DFT results

Crystal & Space group & Case & Functional & Remark & Result \\
\hline
amorphous Ga-Zn-O with Ga:Zn = 1:2 & - & Zn atom (bonded to 4 O; 2.53 Å from the defect) at interstitial H (charge +1; as a hydroxyl; nearest metals Zn at 2.3 Å, Zn at 2.4 Å, Ga at 2.5 Å, Zn at 2.5 Å and Zn at 2.5 Å) & DFT (r2SCAN) & such values missed their lab check; a learned potential made the glass & zinc-67 quadrupolar coupling C_Q 23.8 MHz; electric field gradient asymmetry parameter 0.52 \\
bulk solid phase of MnCl2 & R-3m & etch reaction MnCl2(s) + 2 SMe2(g) → MnCl2(SMe2)2(g) & rev-vdW-DF2//r2SCAN+rVV10 & only r2SCAN+rVV10 has a lab check's verdict & overall reaction energy, normalised to the number of atoms removed 0.19 eV \\